First-principles data

Within PBEsol, BeCdSnSiP₄ (I4̄) is found to have an atomic volume of 20.4 Å³/atom.

Rb₂BaSn₂Te₄ (C2/m) (fixed Cs₂BaSn₂Te₄ cell) was studied in r2SCAN (remark: without LO-TO splitting), where its top zone-centre optical mode equals 157 cm^-1.